Simulation summary

When an Im-3m Cr(100)/P6<sub>3</sub>/mmc V<sub>2</sub>AlC(0001) stack is calculated with r2SCAN+rVV10, the work of separation W<sub>sep</sub> is 3.88 J/m², the minimum atom–atom distance between film and substrate is 2.40 Å and the contact potential difference V<sub>CPD</sub> is -1.05 eV.